DFT results

* MgZn7Se8 [F-43m], Re on Mg's site, an ordered alloy: r2SCAN (remark: this charge state isn't settled) shortest Re–Se separation, defect charge 0 2.55 angstrom, displacement of Re from the lattice site in charge state 0 0.02 angstrom